First-principles data

r²SCAN run on trigonal Ti3VGa2 in P-3m1, #164 finished: states at the Fermi level = 0.74 per eV per atom
r²SCAN run on Fe2RhPt6 in C2/m finished: states at the Fermi level = 0.73 per eV per atom